Simulation summary

BaSi₇P₁₀ (space group P1); r²SCAN (remark: signs depend on the cell's orientation); piezoelectric constant e21: 0.02 C/m2; piezoelectric constant e22: 0.11 C/m2; piezoelectric constant e23: -0.06 C/m2; piezoelectric constant e24: 0.03 C/m2; piezoelectric constant e25: -0.04 C/m2; piezoelectric constant e26: 0.13 C/m2
AgAlGeO₄ (space group I4̄); r²SCAN (remark: signs depend on the cell's orientation); piezoelectric constant e14: -0.21 C/m2; piezoelectric constant e15: -0.14 C/m2; piezoelectric constant e31: -0.35 C/m2; piezoelectric constant e36: -0.24 C/m2
lithium niobium oxide Li₃Nb₄O₁₂ (space group P1); r2SCAN and HSE06 (remark: signs depend on the cell's orientation); piezoelectric constant e21: -2.16 C/m2; piezoelectric constant e22: 2.84 C/m2; piezoelectric constant e23: 0.15 C/m2; piezoelectric constant e24: -3.33 C/m2; piezoelectric constant e25: -0.36 C/m2; piezoelectric constant e26: -0.74 C/m2
stannite CuZn₂InSe₄; r²SCAN (remark: signs depend on the cell's orientation); piezoelectric constant e14: 0.04 C/m2; piezoelectric constant e36: 0.09 C/m2
MgMnTi(PO4)3 (space group Cc); PBEsol+U (remark: signs depend on the cell's orientation); piezoelectric constant e11: -0.17 C/m2; piezoelectric constant e12: -0.17 C/m2; piezoelectric constant e13: -0.07 C/m2; piezoelectric constant e15: 0.16 C/m2; piezoelectric constant e24: 0.13 C/m2; piezoelectric constant e26: -0.15 C/m2
yttrium zirconium oxide Y₄Zr₃O₁₂ (space group P1); r²SCAN (remark: signs depend on the cell's orientation); piezoelectric constant e11: 0.08 C/m2; piezoelectric constant e12: 0.20 C/m2; piezoelectric constant e13: 0.02 C/m2; piezoelectric constant e14: -0.02 C/m2; piezoelectric constant e15: -0.06 C/m2; piezoelectric constant e16: -0.11 C/m2
NaCaBe₂(BO₃)₂F (space group Cc); r²SCAN (remark: signs depend on the cell's orientation); piezoelectric constant e31: 0.14 C/m2; piezoelectric constant e32: -0.10 C/m2; piezoelectric constant e33: 0.03 C/m2; piezoelectric constant e35: 0.22 C/m2
ordered PbZr₀.₂₅Ti₀.₇₅O₃ (space group I4mm); r²SCAN (remark: signs depend on the cell's orientation); piezoelectric constant e15: -4.79 C/m2; piezoelectric constant e31: -1.13 C/m2; piezoelectric constant e33: -3.11 C/m2
europium iridium indium germanide EuIr₄In₂Ge₄ (space group I4̄2m); PBEsol+U (remark: signs depend on the cell's orientation); piezoelectric constant e14: 0.35 C/m2; piezoelectric constant e36: -0.01 C/m2
SrAu₂GeS₄ (space group I222); r2SCAN+rVV10 and r2SCAN (remark: signs depend on the cell's orientation); piezoelectric constant e14: 0.33 C/m2; piezoelectric constant e25: 0.15 C/m2; piezoelectric constant e36: 0.95 C/m2
magnesium iron chromium oxide MgFe₃Cr₈O₁₆ (space group P4̄m2); r2SCAN+U and HSE06 (remark: signs depend on the cell's orientation); piezoelectric constant e15: -0.13 C/m2; piezoelectric constant e31: 0.03 C/m2
Mg2InMoO6 (space group P1); r2SCAN+U and HSE06 (remark: signs depend on the cell's orientation); piezoelectric constant e21: -0.59 C/m2; piezoelectric constant e22: 0.25 C/m2; piezoelectric constant e23: -0.10 C/m2; piezoelectric constant e24: 0.46 C/m2; piezoelectric constant e25: -0.20 C/m2; piezoelectric constant e26: 0.41 C/m2
potassium mercury tin selenide K₂HgSnSe₄ (space group I4̄2m); r2SCAN+rVV10 and r2SCAN (remark: signs depend on the cell's orientation); piezoelectric constant e14: 0.14 C/m2; piezoelectric constant e36: 0.07 C/m2
magnesium vanadium oxide MgV₄O₈ (space group Pm); r2SCAN+U and HSE06 (remark: signs depend on the cell's orientation); piezoelectric constant e31: -0.54 C/m2; piezoelectric constant e32: -1.16 C/m2; piezoelectric constant e33: 0.62 C/m2; piezoelectric constant e35: 0.13 C/m2
Mg3Fe3(PO4)4 (space group P1); r2SCAN+U and HSE06 (remark: signs depend on the cell's orientation); piezoelectric constant e11: -0.01 C/m2; piezoelectric constant e12: 0.01 C/m2; piezoelectric constant e13: 0.03 C/m2; piezoelectric constant e14: 0.01 C/m2; piezoelectric constant e15: -0.01 C/m2; piezoelectric constant e16: 0.00 C/m2
copper zirconium tungsten sulfide Cu₆ZrWS₈ (space group F4̄3m); r²SCAN (remark: signs depend on the cell's orientation); piezoelectric constant e14: 0.12 C/m2
In₃(PO₄)₂ (space group I4̄3d); r²SCAN (remark: signs depend on the cell's orientation); piezoelectric constant e14: 0.95 C/m2
NbP₂S₆ (space group P1); r2SCAN+rVV10 and HSE06 (remark: signs depend on the cell's orientation); piezoelectric constant e11: 0.01 C/m2; piezoelectric constant e12: -0.06 C/m2; piezoelectric constant e13: -0.02 C/m2; piezoelectric constant e14: 0.02 C/m2; piezoelectric constant e15: 0.02 C/m2; piezoelectric constant e16: -0.36 C/m2
junitoite (CaZn₂Si₂O₇·H₂O); r²SCAN (remark: signs depend on the cell's orientation); piezoelectric constant e15: 0.50 C/m2; piezoelectric constant e24: 0.03 C/m2; piezoelectric constant e31: 0.04 C/m2; piezoelectric constant e32: -0.40 C/m2; piezoelectric constant e33: -0.25 C/m2
magnesium nickel gallium oxide MgNiGa₄O₈ (space group R3m); r2SCAN+U and HSE06 (remark: signs depend on the cell's orientation); piezoelectric constant e15: -0.16 C/m2; piezoelectric constant e22: 0.26 C/m2; piezoelectric constant e31: -0.10 C/m2; piezoelectric constant e33: 0.32 C/m2
ordered Mg₀.₅Zn₀.₅S (space group Pmn2₁); r²SCAN (remark: signs depend on the cell's orientation); piezoelectric constant e15: 0.15 C/m2; piezoelectric constant e24: 0.16 C/m2; piezoelectric constant e31: 0.18 C/m2; piezoelectric constant e32: 0.22 C/m2; piezoelectric constant e33: -0.43 C/m2
magnesium vanadium oxide MgV₅O₁₂ (space group P1); r2SCAN+U and HSE06 (remark: signs depend on the cell's orientation); piezoelectric constant e11: -0.07 C/m2; piezoelectric constant e12: -0.18 C/m2; piezoelectric constant e13: -0.07 C/m2; piezoelectric constant e14: -0.05 C/m2; piezoelectric constant e15: 0.17 C/m2; piezoelectric constant e16: -0.10 C/m2
gadolinium zinc aluminum sulfide Gd₃ZnAlS₇ (space group P6₃); r2SCAN and HSE06 (remark: signs depend on the cell's orientation); piezoelectric constant e14: 0.05 C/m2; piezoelectric constant e15: 0.10 C/m2; piezoelectric constant e31: -0.16 C/m2; piezoelectric constant e33: -1.02 C/m2
cadmium beryllium telluride CdBeTe₂ (space group Pmc2₁); r2SCAN+rVV10 and r2SCAN (remark: signs depend on the cell's orientation); piezoelectric constant e15: -0.04 C/m2; piezoelectric constant e24: -0.05 C/m2; piezoelectric constant e31: -0.04 C/m2; piezoelectric constant e32: -0.06 C/m2; piezoelectric constant e33: -0.02 C/m2
ordered MgTe₀.₂₅Se₀.₅S₀.₂₅ (space group P4̄m2); r2SCAN+rVV10 and r2SCAN (remark: signs depend on the cell's orientation); piezoelectric constant e15: 0.23 C/m2; piezoelectric constant e31: 0.27 C/m2
chalcopyrite BeSnN₂; r²SCAN (remark: signs depend on the cell's orientation); piezoelectric constant e14: 0.05 C/m2; piezoelectric constant e36: 0.41 C/m2
GaAl3N4 (space group Pmn21); r²SCAN (remark: signs depend on the cell's orientation); piezoelectric constant e15: -0.32 C/m2; piezoelectric constant e24: -0.32 C/m2; piezoelectric constant e31: -0.53 C/m2; piezoelectric constant e32: -0.54 C/m2; piezoelectric constant e33: 1.23 C/m2
yttrium zirconium oxide YZr₄O₉ (space group P1); r2SCAN and PBEsol+U (remark: signs depend on the cell's orientation); piezoelectric constant e21: -0.12 C/m2; piezoelectric constant e22: 0.42 C/m2; piezoelectric constant e23: -0.30 C/m2; piezoelectric constant e24: 0.06 C/m2; piezoelectric constant e25: -0.36 C/m2; piezoelectric constant e26: 0.74 C/m2
Dy₃CuGeS₇ (space group P6₃); r²SCAN (remark: signs depend on the cell's orientation); piezoelectric constant e14: 0.07 C/m2; piezoelectric constant e15: 0.27 C/m2; piezoelectric constant e31: 0.33 C/m2; piezoelectric constant e33: -1.77 C/m2
barium strontium gold arsenide BaSrAuAs (space group F4̄3m); r2SCAN+rVV10 and r2SCAN (remark: signs depend on the cell's orientation); piezoelectric constant e14: -0.10 C/m2
SrSn3Se4 (space group Pm); r2SCAN+rVV10 and r2SCAN (remark: signs depend on the cell's orientation); piezoelectric constant e11: -0.29 C/m2; piezoelectric constant e12: 0.12 C/m2; piezoelectric constant e13: 0.17 C/m2; piezoelectric constant e15: -0.36 C/m2; piezoelectric constant e24: -0.49 C/m2; piezoelectric constant e26: -0.13 C/m2
gamma-Sr₂GeSe₄; r2SCAN+rVV10 and r2SCAN (remark: signs depend on the cell's orientation); piezoelectric constant e15: -0.62 C/m2; piezoelectric constant e24: 0.26 C/m2; piezoelectric constant e31: -0.45 C/m2; piezoelectric constant e32: 0.08 C/m2; piezoelectric constant e33: 0.37 C/m2